First-principles data

* KBi₂NbO₆ (space group C2/m): HSE06 calculated smallest direct gap 4.284 eV
* KAu₂PSe₄ (space group I222): HSEsol calculated smallest direct gap 1.753 eV, hole effective mass (harmonic mean over directions) 0.510 m0
* AgAu₃Al₄O₈ (space group R-3m): r2SCAN+D4 calculated smallest direct gap 1.136 eV
* Ag₂HgSiSe₂Te₂ (space group Pm): M06-SX calculated smallest direct gap 0.713 eV
* Ag₂ZnSiSe₂Te₂ (space group C2), ε_[100] = -1%, uniaxial: HSE06 calculated smallest direct gap 1.222 eV
* C₂H₈MgN₂O₄S₂ (space group P2₁/c): HSE06+D3 calculated smallest direct gap 5.503 eV
* Al₄InGaP₄As₂ (space group Cm), ε_[001] = +1.5%, uniaxial: HSE06 calculated smallest direct gap 2.408 eV
* alpha-tetrathiafulvalene (C₆H₄S₄) (space group P2₁/c), at 1 gigapascals: LDA calculated smallest direct gap 1.040 eV
* C₁₀H₂₀MgO₁₂ (space group P-1): r2SCAN calculated smallest direct gap 3.382 eV
* C₄H₁₀Se (space group P2₁), at 4 gigapascals: DD-r2SCANH calculated smallest direct gap 5.752 eV
* CsSrCO₃F (space group P-6m2), -3% biaxial (11-20) strain at constant perpendicular cell length: GLLB-SC calculated smallest direct gap 8.988 eV
* SiSe2 (space group Ibam), +0.75% uniaxial strain along [100]: r2SCAN+rVV10 calculated smallest direct gap 2.536 eV
* ZnSnCl6 (space group P312): N12-SX calculated smallest direct gap 2.600 eV
* CdZn3Se2Te2 (space group Pmm2): r2SCAN calculated smallest direct gap 1.266 eV
* AgCdAlTe₃ (space group Cm), biaxially strained by +1.6% in the (001) plane: evGW@r2SCAN calculated smallest direct gap 1.585 eV
* In4BAs3Sb2 (space group Cm): MVS calculated smallest direct gap 0.734 eV
* NaAgBaFeV₂O₈ (space group P3m1), +2% biaxial (0001) strain at constant perpendicular cell length: vdW-DF-cx (remark: doubtful: a missing or small moment may come from starting with too little spin, or none) calculated smallest direct gap 0.787 eV
* Cd₂SSe (space group P3m1), strained +2.25% in shear between [11-20] and [1-100]: r2SCAN calculated smallest direct gap 1.117 eV
* KZnP (space group P-6m2), lattice parameters set to RbZnP values: HSE06 calculated smallest direct gap 1.208 eV, Hill shear modulus 20.95 GPa, aggregate Young's modulus Y (VRH) 51.06 GPa, c11 105.1 GPa, c12 29.59 GPa, c13 -0.30 GPa
* Cs₄Rb₂SbP (space group P-6m2): r2SCAN0 (remark: doubtful) calculated smallest direct gap 1.515 eV
* Sr4SeTe3 (space group Cmmm), -2.4% uniaxial strain along [100]: PBEsol calculated smallest direct gap 1.486 eV
* BiAs7Se12 (space group Pm): HSE06+D3(BJ) calculated smallest direct gap 1.219 eV, hole effective mass (harmonic mean over directions) 0.714 m0
* Tl₂CdGeO₄ (space group I-4), lattice parameters set to K₂CdGeO₄ values: HSE06 calculated smallest direct gap 3.076 eV
* ScInO₃ (space group P2/m): HSE06 calculated smallest direct gap 3.095 eV